At the r2SCAN level, titanium iridium germanide (Ti2IrGe2) (P4/mbm, tetragonal) shows a ΔE_f of -0.70 eV atom⁻¹.
According to r2SCAN, the Co-Pd-Cu compound Co4PdCu (P-6, hexagonal) (remark: without LO-TO splitting) has a highest Γ-point phonon frequency of 275 1/cm.
According to TM, chromium carbide (Cr3C2) (P4/mbm, tetragonal) (in the unit cell of Cr3B2) has a density of states N(E) averaged over approximately E_F ± 0.2 eV of 0.973 states/eV per atom.
At the r2SCAN level, the Zr-Cd-Al compound Zr2CdAl (P4/mmm, tetragonal) shows a density of states N(E) averaged over approximately E_F ± 0.2 eV of 0.699 states/eV per atom, a mean carrier speed at the Fermi energy of 3.836 10⁵ m/s, a Hill-averaged shear modulus G_H of 43.74 GPa, a VRH-averaged elastic modulus E of 114.2 GPa, an elastic stiffness c11 of 132.8 GPa and an elastic stiffness c12 of 88.54 GPa.